DFT results

A neutral vacant B site in tetragonal LaRu2Al2B (P4/mmm, tetragonal) (relative to the pure elements, supercell of 24 atoms) was studied in PBEsol (remark: doubtful: it includes the strain energy of another functional's geometry), where its defect formation enthalpy ΔH_f equals 2.07 eV.
Within PBEsol, neutral P on the Mo site in tetragonal MoPO5 (P4/n, tetragonal) (cell size N_atoms = 28) is found to have a greatest distance moved by any host atom of 0.300 Å.